Computed values

1. 4H-SiC, Pt(i) defect, 4H polytype, charge -1, spin 1/2, about C1 symmetry, nucleus: Si with 2 C at 1.81 to 1.85 Å, 1 Pt at 2.13 Å and 2 Si at 2.54 to 2.57 Å, with the most spin: PBEsol on HSE06 geometries (remark: the isotropic part lacks core polarization) isotropic hyperfine constant a(²⁹Si) -279 MHz, axial spin-dipolar term b of the ²⁹Si A-tensor (A∥ = a_iso + 2b) -35.3 MHz
2. a 4-atom Mg cluster on hydroxylated α-Al2O3(0001), with 15.3 bridging OH per nm², lowest form found, unreacted with the surface: GGA-PBEsol (remark: the same calculation in r2SCAN+rVV10 missed its lab check; may include a change of the surface itself) per-atom dissociation energy of the supported cluster into isolated adatoms 0.42 eV, detachment energy of one atom to an isolated adatom 0.76 eV, ΔE per atom relative to bulk metal 0.88 eV, binding energy per atom relative to free atoms (positive = bound) 0.84 eV, energy required to break up into separate 2- and 2-atom clusters on the surface 1.56 eV
3. amorphous SiOₓ with x = 1.5 (modelled as Si44O66), reaction Si-O + H2 → Si-H + H-O of one molecule with one Si-O bond, at one 1.66 Å bond picked for a low transition state, with the attacked Si bonded to 2 O and 2 Si, and the leaving O to 2 Si at an angle of 147° to the bond: r2SCAN on r2SCAN+rVV10 geometries (remark: barely checked against measurements; the glass is a bond-switching model; probably about 0.2 eV too low, to judge by coupled cluster on molecules) TS energy (relative to the isolated molecule and bare glass) 1.91 eV, ETS − E(lowest state of the molecule beside the bond) 1.96 eV
4. reaction Ru(PhEt)(chd)* → Ru(cyclo[CH2CHCHCHCHCH])(PhEt)* + H* on Ru(10-15) precovered with 11.8 H per nm², 1.69 nm² cell, PhEt: ethylbenzene, chd: 1,3-cyclohexadiene: optB88-vdW//rev-vdW-DF2 (remark: the same calculation in rev-vdW-DF2 missed its lab check on clean surfaces' barriers; the barrier may be too low, as DFT didn't follow the whole path; any barrier to entering the layer is left out) ETS relative to the gas-phase reactant -3.03 eV
5. amorphous In-Zn oxide (In:Zn = 1:3), 16 O atoms (those within 4 Å of the defect) at an O vacancy holding one H (charge -1; as H on metal; the missing O was bonded to 3 In and 1 Zn; nearest metals In at 1.6 Å, In at 2.0 Å, Zn at 2.3 Å, In at 2.7 Å and In at 3.6 Å): r²SCAN (remark: not checked against measurements; a learned potential made the glass; it may ionize in a larger cell; metals trap two of the electrons, and in HSE06 such forms are almost never as stable as charge +1; without the cell's charged background, about 0.2 eV higher per unit of positive charge) mean initial-state O 1s core-level shift (CLS) in binding energy vs. the same atoms without the defect -0.18 eV
6. HfZrO4 (space group Pc), Fe on Hf's site, net spin 4 μB at charge +2 and 5 μB at charge +1, in a metastable form at charge +1: DD-r2SCAN (remark: the same atoms are lower as another defect; a lower electronic state was found; from an extrapolated curve; such values missed their lab check) relaxation energy in charge state +2, from the equilibrium geometry of charge state +1 0.96 eV, HR factor, q = +2, starting at the q = +1 geometry 22
7. hydroxylated bixbyite Y2O3(111) with a bridging OH coverage of 3.1 per nm², in which 2.1 OH per nm² have been replaced by Br, A = 1.94 nm² per surface cell: r2SCAN+rVV10 mean net atomic charge (Bader) of added Br with 3 Y neighbours -0.78 e, ⟨d(Br–Y)⟩ for added Br bonded to 3 Y 3.040 Å
8. clean Pd(111) surface, Al atom (in C2H5Al; bonded to C, and to 3 Pd of the surface) of reacted AlEt3 (split into C2H5Al (on Pd) and 2 × C2H5 (on Pd)), at a coverage of 0.95/nm²: PBEsol ΔSCF on r2SCAN+rVV10 geometries (remark: not checked against measurements; other products may be lower) core-level Al 2p3/2 binding-energy shift (relative to Al bonded to 3 C in gaseous AlEt3, after adding the adsorbate-free surface's work function) -1.18 eV